Simulation summary

r2SCAN+rVV10 predicts that cubic YMnF6 [Fm-3m, No. 225] has a net magnetic moment μ of 0.50 Bohr magnetons per atom.